{"compound": "regular Si-Si bond with added H and OH near the interface of nitrided SiO2 on Si(001)", "system": "1.2 Å into the Si from interface 1", "method": "HSE", "remark": "one site in one model", "net spin moment, q = +1 [μ_B]": 1, "largest local magnetic moment by Hirshfeld analysis, on Si, charge state +1 [μ_B]": 0.10}
{"compound": "freestanding monolayer 2H-WSe₂ with CH at the Se site", "method": "HSE", "remark": "such sites, shapes and spins missed their lab check", "M_tot (spin only, q = -1) [μ_B]": 0.0}
{"compound": "phosphorus substituting for selenium in a free-standing black-phosphorus-like puckered GeSe monolayer", "method": "HSE", "remark": "such sites, shapes and spins missed their lab check", "M_tot (spin only, q = -1) [μ_B]": 0.0, "shortest P–Ge bond length, charge state -1 [Å]": 2.38, "Bader partial charge on the P atom, cell charge -1 [e]": -0.89}
{"compound": "an O vacancy with added NH near the interface of amorphous Al2O3 on amorphous InGaZnO4", "system": "0.7 Å into the amorphous InGaZnO4 from interface 2", "method": "HSE", "remark": "one site in one model; the passivant doesn't stay bonded at the defect", "net spin moment, q = +3 [μ_B]": 1, "largest local magnetic moment by Hirshfeld analysis, on N, charge state +3 [μ_B]": 0.63}
{"compound": "Si vacancy near the SiO₂/4H-SiC(0001) and (000-1) interfaces", "system": "3.8 Å into the 4H-SiC from interface 2, the C face, (000-1), of 4H-SiC against SiO2, at a site bonded to 4 C", "method": "HSE", "remark": "one site in one model", "net spin moment, q = -4 [μ_B]": 0.00, "closest C–C distance across the vacancy at charge -4 [Å]": 3.32}
{"compound": "interstitial O near the a-Al₂O₃/a-InGaZn₄O₇ interface", "system": "0.3 Å into the amorphous Al2O3 from interface 2, bonded to 1 Al + 1 O at charge 0, bonded to 2 Al + 1 Ga at charge -2", "method": "HSE", "remark": "one site in one model", "net spin moment, q = 0 [μ_B]": 0.00, "nearest-neighbour distance of the O atom (O–O), q = 0 [Å]": 1.459, "net atomic charge on the O atom from IAO population analysis, charge state 0 [e]": -0.51}
{"compound": "an O vacancy with added F near the interface of amorphous HfO2 on amorphous InGaZn4O7", "system": "6.7 Å into the amorphous InGaZn4O7 from interface 1", "method": "HSE", "remark": "one site in one model", "net spin moment, q = +1 [μ_B]": 0.00, "shortest bond distance from the F atom, to a neighbouring Ga, charge state +1 [Å]": 1.877, "net atomic charge on the F atom from IAO population analysis, charge state +1 [e]": -0.55}
{"compound": "V atom occupying the Zr lattice site in an unsupported 1T-ZrS₂ monolayer", "method": "HSE", "remark": "such sites, shapes and spins missed their lab check", "M_tot (spin only, q = 0) [μ_B]": 1, "shortest V–S bond length, charge state 0 [Å]": 2.38, "Bader partial charge on the V atom, cell charge 0 [e]": 1.73, "M_tot (spin only, q = -1) [μ_B]": 2, "shortest V–S bond length, charge state -1 [Å]": 2.49, "Bader partial charge on the V atom, cell charge -1 [e]": 1.60}